First-principles data

| crystal | symmetry | case | theory | remark | result |
|---|---|---|---|---|---|
| Fe3Co7 | C2/m | - | r2SCAN meta-GGA | - | volume per atom 11.2 Å³ per atom |
| orthorhombic Ag2MnSiSe4 | Pmn2_1 | - | r2SCAN meta-GGA | - | compression modulus 51 GPa |
| Ta4W3 | I4/mmm | - | r2SCAN meta-GGA | - | density ρ 17.78 g/cc; ΔE vs. competing phases 20 meV per atom; crystal binding energy relative to isolated atoms 8.04 eV per atom; density of states at the Fermi level 0.82 per eV per atom |
| rhombohedral Bi2MgTe4 (0001) surface | R-3m | - | r2SCAN meta-GGA | - | ionization potential 5.43 eV |
| tetragonal Cu2CdSiSe4 | I-42m | temperature: 300 | r2SCAN meta-GGA | - | phonon thermal conductivity along the c axis at 300 K from r2SCAN Boltzmann transport calculations 3.07 W/m-K |
| Fe5Ge | P-3m1 | - | r2SCAN meta-GGA | - | largest local moment 2.79 μB; magnetisation μ0M 2.09 T; absolute value of the spin polarization at EF 48 %; energetic preference for ferromagnetism over the lowest-lying alternative ordering 65 meV per magnetic atom |
| hexagonal Zr10In3Sb3 | P-62m | - | Ziman's formula (on r2SCAN's electron-phonon coupling, with PBEsol's spin-orbit correction) | - | phonon-limited TCR at 300 K (r2SCAN, including any SOC correction) 0.353 % per K |
| skutterudite Rh2Ge3Se3 | - | temperature: 600, carriers: holes, doping: 19 | AMSET, without screening, in r2SCAN with spin-orbit coupling | - | hole mobility at 600 K (AMSET) 175 cm2/V·s; AMSET thermopower at 600 K for 10¹⁹ cm⁻³ hole doping 208 uV/K; (S²σ)_max for hole doping (AMSET, T = 600 K) 10.5 μW/(cm K²) |
| monoclinic Cu2MgSiTe3S | Cm | - | r2SCAN+rVV10 | - | volume per atom 24.9 Å³ per atom |
| Sr3MgZn3 | Imm2 | (001) surface | r2SCAN meta-GGA | - | surface energy γ 0.38 J/m^2 |
| Ba2PdZn | R3m | - | r2SCAN+rVV10 | - | density ρ 5.00 g/cc; crystal binding energy relative to isolated atoms 3.07 eV per atom |
| Sr3Ga2N4 | Pnna | - | a photodiode's simulation (drift-diffusion, with HSE06's gap and AMSET on r2SCAN's bands) | for evenly absorbed light, since the calculation absorbs none | photodiode cut-off frequency 1.60 GHz; saturation photocurrent density 1370.7 A/cm² |
| Zr4TiN5 | I4/m | - | r2SCAN with the coupling to phonons | - | r2SCAN Sommerfeld coefficient 17.45 mJ/(mol K²) |
| tetragonal LaCoGe3 (110) surface | I4mm | no spin | r2SCAN meta-GGA | - | vacuum work function 3.89 eV |
| Hf6FeGa2 | P-62m | - | r2SCAN meta-GGA | - | median-to-maximum ratio of the plasma frequencies along the three principal axes 0.42; solar absorptance of a flat surface 45 %; visible light transmittance of a film 10 nm thick 26 %; plasmonic FOM (−Re ε/Im ε) at 633 nm 0.00; reflectivity at 633 nm 47 %; polarization contrast in reflectance at 633 nm 1 points |
| pyrochlore Sm2Sn2O7 | - | - | DD-r2SCANH | 4f levels left out | DD-r²SCANH Eg(min. direct) − Eg(fundamental) 0.00 eV |
| tetragonal Ti2NbSb | P4/mmm | - | r2SCAN meta-GGA | - | volume per atom 18.1 Å³ per atom |
| orthorhombic Cd4Se3S | Pmn2_1 | - | derived from AMSET without the carriers' screening of phonons (r2SCAN's bands fitted to HSE06's, with spin-orbit coupling), and from the phonons' Boltzmann equation (r2SCAN+rVV10) | - | peak n-type ZT at 300 K with the calculated lattice thermal conductivity 0.015 |
| orthorhombic Ca3CdO4 | Cmmm | - | HSE06 hybrid DFT | - | computed band gap Eg 4.25 eV |
| orthorhombic MgCoNi | Amm2 | - | r2SCAN, with independent particles | - | extinction coefficient k of the film at 365 nm 2.62; film refractive index at 365 nm 1.64 |
| Sc2Cd3In3 | Pmmm | - | r2SCAN meta-GGA | - | density ρ 7.36 g/cc; ΔE vs. competing phases -3 meV per atom; crystal binding energy relative to isolated atoms 2.67 eV per atom; density of states at the Fermi level 0.45 per eV per atom |
| orthorhombic Y2Si | Cmcm | - | r2SCAN meta-GGA | - | density ρ 4.36 g/cc; ΔE vs. competing phases 80 meV per atom; crystal binding energy relative to isolated atoms 4.93 eV per atom; density of states at the Fermi level 0.27 per eV per atom |
| ilmenite-type MgGeO3 | - | temperature: 300, mass of: Mg, mass: 65.4 | Boltzmann equation in r2SCAN, with Mg's mass set to 65.4 | - | r2SCAN Boltzmann-transport lattice thermal conductivity κ_lat at 300 K, averaged over x, y and z, with the mass of one element artificially changed 15.29 W/m-K; r2SCAN Boltzmann-transport lattice thermal conductivity κl along the best-conducting direction at 300 K after mass substitution on one element 15.99 W/m-K; r2SCAN BTE phonon thermal conductivity κph in the direction of poorest heat conduction at 300 K, with one element assigned a different mass 13.88 W/m-K; ratio of maximum to minimum directional lattice thermal conductivity at 300 K from the Boltzmann transport equation with r2SCAN and an altered atomic mass for one element 1.15; r2SCAN BTE isotope-pure κph at T = 300 K, averaged over directions, with one element assigned a different mass 15.76 W/m-K; average frequency-normalised phonon broadening at 300 K from Boltzmann transport in r2SCAN with a modified mass for one element 1.34 % |
| monoclinic Cu2Mg(PO4)2 | P2_1/c | - | r2SCAN+U | - | computed band gap Eg 2.31 eV |